Formula & Symmetry & Method & Result \\
\hline
Ca$_{2}$Pt$_{3}$Si$_{5}$ & Ibam & r2SCAN & B$_{0}$ 132 GPa \\
Sr$_{2}$MgAg$_{4}$Al$_{3}$ & P$\bar{4}$m2 & r2SCAN & ⟨V$_{Bader}$⟩(Sr) 20.0 Å3; ⟨V$_{Bader}$⟩(Mg) 8.3 Å3; ⟨V$_{Bader}$⟩(Ag) 31.9 Å3; ⟨V$_{Bader}$⟩(Al) 17.1 Å3 \\
InZrI$_{6}$ & C2 & r2SCAN+rVV10 shifted to the HSE06 gap & calculated absorption onset energy minus bandgap 0.22 eV; lowest photon energy with direct absorption coefficient α$_{dir}$ ≥ 10 μm⁻¹ 0.63 eV; direct absorption coefficient at 589 nm 6.2 per μm; ideal solar cell efficiency for a 0.5 μm thick absorber with direct absorption only 5.6 % \\
Nb$_{4}$Zn & Fmmm & r2SCAN & Fermi-level density of states 0.82 per eV per atom \\
MgIn$_{2}$VF$_{6}$ & Fm$\bar{3}$m & r2SCAN+U & elastic tensor component C$_{11}$ 138 GPa; elastic tensor component C$_{12}$ 49.7 GPa; elastic tensor component C$_{44}$ 23.6 GPa \\
Tl$_{2}$CaMnBr$_{6}$ & R$\bar{3}$ & r2SCAN+U+rVV10 & V/N 31.3 Å³/atom \\
LaMg$_{4}$Ag$_{5}$ & P4/mmm & r2SCAN & width of the hyperbolic frequency range 0.00 eV; average interband ε₂ between 800 and 2500 nm 37 \\
Sc$_{5}$SbTe$_{4}$ & Immm & r2SCAN+rVV10 & elastic tensor component C$_{44}$ 20.9 GPa; elastic tensor component C$_{55}$ 74.2 GPa; elastic tensor component C$_{66}$ 21.4 GPa \\
Sr$_{2}$Au$_{3}$As & Fmmm & r2SCAN & ΔH$_{f}$ -0.89 eV per atom \\
C8H5NO5 & P21/c & r2SCAN+rVV10 & energy separation between the two highest valence bands 0.00 eV \\
SrPd$_{9}$Pt$_{3}$ & C2/m & r2SCAN & ⟨V$_{Bader}$⟩(Sr) 17.0 Å3; ⟨V$_{Bader}$⟩(Pd) 16.5 Å3; ⟨V$_{Bader}$⟩(Pt) 17.5 Å3 \\
Zr$_{2}$TaRu$_{3}$ & Cmmm & r2SCAN & Fermi-level density of states g(E$_{F}$) in the presence of SOC 0.54 per eV per atom; spin-orbit-corrected cohesive energy E$_{coh}$ 6.76 eV per atom \\
YCoRuP$_{2}$ & I$\bar{4}$m2 & r2SCAN & 400–700 nm absorption cross section per volume of a sphere in water in the small-particle limit 16 μm²/μm³; 700–1350 nm absorption cross section per volume of a sphere in water in the small-particle limit 5.6 μm²/μm³ \\
Ga$_{3}$AlSe$_{4}$ & P6$_{3}$mc & r2SCAN+rVV10 & electron density-of-states effective mass 1.4 m_e; conduction band effective density of states N$_{c}$ at 300 K 4.3e+19 per cm³; energy difference between the first and second conduction bands 0.00 eV; effective mass of a hole (m*$_{h}$) 0.43 m_e; hole density-of-states effective mass 0.88 m_e; effective density of states in the valence band at 300 K 2.1e+19 per cm³ \\
YCdZn & P$\bar{6}$2m & r2SCAN & ΔH$_{f}$ -0.42 eV per atom \\
Y$_{3}$SbS$_{2}$ & P$\bar{3}$m1 & r2SCAN & abs(C$_{Q}$) for S 2.18 MHz; position of the highest-frequency peak in the sulfur NQR spectrum 1.09 MHz \\
monoclinic CsSnCl3 & P21/c & r2SCAN+rVV10 shifted to the HSE06 gap & static refractive index n(0) 1.89; ion-clamped dielectric constant 3.58; RI at 589 nm 1.97; birefringence Δn at long wavelengths 0.103; birefringence at 589 nm 0.142; Abbe number (ν$_{d}$) 16 \\
Zr2GaC & R-3m & r2SCAN & real permittivity ε′ at 633 nm 3.0; imaginary relative permittivity (2nk) at 633 nm 18 \\
ScHfRuCu & P4mm & r2SCAN & first-neighbor distance r(Hf–Ru) 2.74 angstrom; first-neighbor distance r(Hf–Cu) 2.80 angstrom; first-neighbor distance r(Sc–Ru) 2.83 angstrom \\
Ti4SiAsN2 & P-6m2 & r2SCAN & Ti 3d PDOS per atom integrated over occupied states 2.8; Ti 3d-band center vs. E$_{F}$ (occupied states) -2.89 eV; Si 3p PDOS per atom integrated over occupied states 2.9; Si 3p-band center vs. E$_{F}$ (occupied states) -3.44 eV; As 4s PDOS per atom integrated over occupied states 1.6; As 4s-band center vs. E$_{F}$ (occupied states) -11.84 eV \\
BaFe(PO$_{4}$)$_{2}$ & C2/m & r2SCAN+U & volume dependence of the magnetic moment, ∂ln m/∂ln V 0.56; B 49.5 GPa \\
MgAg$_{6}$Zn$_{3}$ & P2$_{1}$/m & r2SCAN & resistivity–mean free path product along the worst axis 12.0 ×10⁻¹⁶ Ω m² \\
HfPd$_{6}$Zn & P4/mmm & r2SCAN & elastic tensor component C$_{11}$ 271 GPa; elastic tensor component C$_{12}$ 103 GPa; elastic tensor component C$_{13}$ 162 GPa; elastic tensor component C$_{33}$ 221 GPa; elastic tensor component C$_{44}$ 97.8 GPa; elastic tensor component C$_{66}$ 26.8 GPa \\
C5H6N6 & P2/c & r2SCAN+rVV10 & C 2p PDOS per atom integrated over occupied states 2.6; centroid of the occupied C 2p PDOS (E$_{VBM}$ = 0) -4.79 eV; H 1s PDOS per atom integrated over occupied states 0.7; centroid of the occupied H 1s PDOS (E$_{VBM}$ = 0) -5.65 eV; N 2p PDOS per atom integrated over occupied states 3.4; centroid of the occupied N 2p PDOS (E$_{VBM}$ = 0) -3.41 eV \\